Calculated properties

SCAN+rVV10 predicts that BaTiBi₂ (space group Cmcm) has a calculated band gap of 0.0 eV.

GGA-PBEsol gives ordered GaAsSe₁.₅Te₁.₅ (space group P2/m) (uniaxial strain ε = +0.5% along [010]) a volume of 24 Å³/atom.